{"formula": "HfSiC2", "sg": "P3m1", "xc": "r2SCAN", "direction-averaged hole mass mh (harmonic mean) [m0]": 0.933}
{"formula": "YAlO3", "sg": "R-3c", "xc": "r2SCAN", "direction-averaged hole mass mh (harmonic mean) [m0]": 0.970}
{"formula": "AgLi4F5", "sg": "C2/m", "case": "+1.5% equibiaxial strain in (001), other strain components zero", "xc": "PBEsol", "remark": "doubtful", "direction-averaged hole mass mh (harmonic mean) [m0]": 7.672}
{"formula": "SiO2 (silicon(IV) oxide)", "sg": "P6_222", "case": "uniaxially strained by +1.5% along [1-100]", "xc": "LDA", "remark": "doubtful", "direction-averaged hole mass mh (harmonic mean) [m0]": 2.444}
{"formula": "PbZrBa2O6", "sg": "Fm-3m", "xc": "WC", "remark": "doubtful", "direction-averaged hole mass mh (harmonic mean) [m0]": 1.248}
{"formula": "Pb6S5Se", "sg": "P-3m1", "case": "(0001)-plane biaxial strain: +1.5%", "xc": "PBE", "direction-averaged hole mass mh (harmonic mean) [m0]": 0.154, "total energy per atom referenced to zero strain [meV/atom]": 2.881, "average in-plane stress (σxx + σyy)/2 (tensile > 0) [GPa]": 1.126}
{"formula": "SrHfO3 (strontium hafnium oxide)", "sg": "P6_3/mmc", "case": "in the SrTiO3 lattice", "xc": "RPBE", "direction-averaged hole mass mh (harmonic mean) [m0]": 1.528}
{"formula": "Sr2LuNbO6", "sg": "Amm2", "xc": "LDA", "remark": "doubtful", "direction-averaged hole mass mh (harmonic mean) [m0]": 0.778}
{"formula": "SnPbI6", "case": "two-dimensional crystal, biaxially strained in plane by +4.8%", "xc": "GLLB-SC", "direction-averaged hole mass mh (harmonic mean) [m0]": 1.950}
{"formula": "SnCs2ICl5", "sg": "I4mm", "case": "(100)-plane biaxial strain: -1.5%", "xc": "PBE", "direction-averaged hole mass mh (harmonic mean) [m0]": 1.244, "total energy per atom referenced to zero strain [meV/atom]": 1.049, "average in-plane stress (σxx + σyy)/2 (tensile > 0) [GPa]": -0.240}
{"formula": "Cd7S3Se2Te2", "sg": "Imm2", "xc": "PBE+D3(BJ)", "direction-averaged hole mass mh (harmonic mean) [m0]": 0.180}
{"formula": "Ta2LiAgO6", "sg": "Cmmm", "case": "under an applied pressure of 6 GPa", "xc": "vdW-DF", "direction-averaged hole mass mh (harmonic mean) [m0]": 0.842}
{"formula": "M-yttrium orthoniobate", "xc": "rev-vdW-DF2", "direction-averaged hole mass mh (harmonic mean) [m0]": 1.798}
{"formula": "CsRbBr2", "sg": "P4/mmm", "case": "on the lattice of CsRbCl2", "xc": "PBE", "remark": "doubtful", "direction-averaged hole mass mh (harmonic mean) [m0]": 0.885}
{"formula": "GaInYN3", "sg": "C2/m", "case": "under an applied pressure of 6 GPa", "xc": "PBEsol", "direction-averaged hole mass mh (harmonic mean) [m0]": 0.631}
{"formula": "Hg2Cd2S3Se", "sg": "R3m", "xc": "r2SCAN+rVV10", "remark": "doubtful: the gap is so narrow that the bands may be inverted", "direction-averaged hole mass mh (harmonic mean) [m0]": 0.117}
{"formula": "InAlSb2", "sg": "P-4m2", "xc": "LDA", "direction-averaged hole mass mh (harmonic mean) [m0]": 0.088}
{"formula": "TiSiO4 (titanium orthosilicate)", "sg": "P2", "xc": "PBEsol", "remark": "doubtful", "direction-averaged hole mass mh (harmonic mean) [m0]": 2.232}
{"formula": "Ag2SiTeO6", "sg": "R3", "xc": "LDA", "direction-averaged hole mass mh (harmonic mean) [m0]": 1.718}
{"formula": "Zr3HfO8", "sg": "Pmm2", "case": "(100)-plane biaxial strain: +2%", "xc": "PBEsol", "direction-averaged hole mass mh (harmonic mean) [m0]": 1.206, "total energy per atom referenced to zero strain [meV/atom]": 7.167, "average in-plane stress (σxx + σyy)/2 (tensile > 0) [GPa]": 5.260}
{"formula": "Hf2ZrTiO8", "sg": "P2", "xc": "PBE", "remark": "doubtful", "direction-averaged hole mass mh (harmonic mean) [m0]": 2.946}
{"formula": "AlGa2ScO6", "sg": "P-6m2", "xc": "PBEsol", "direction-averaged hole mass mh (harmonic mean) [m0]": 0.697}
{"formula": "Al4Ga4P7As", "sg": "P3m1", "case": "uniaxially strained by -1% along [0001]", "xc": "GLLB-SC", "direction-averaged hole mass mh (harmonic mean) [m0]": 0.320}
{"formula": "GaYInScN4", "sg": "P2/m", "case": "uniaxially strained by +0.8% along [100]", "xc": "GLLB-SC", "direction-averaged hole mass mh (harmonic mean) [m0]": 0.556}